Simulation summary

[PBEsol on rescaled r2SCAN geometries] Ir (space group Fm3̄m), cleavage through a sheet of Li on Ir sites in the (111) plane, Li coverage 3.91 atoms nm⁻² or 1 per 4 primitive 1×1 cells, no net cell charge, cleavage through a 2.22 Å interlayer gap (remark: not checked against measurements): W_sep(with Li) − W_sep(pure) per Li atom for rigid cleavage = 0.07 eV, peak cohesive stress in unrelaxed cleavage, approximated by the stress at r2SCAN's peak-stress opening = 42.3 GPa, relative change in peak traction compared with the pure crystal, estimated at the r2SCAN peak opening = -5.4 %